{"formula": "Nb₂Sr₂O₇", "sg": "Cmcm", "xc": "DFT (r2SCAN)", "mean optical dielectric constant": 4.51}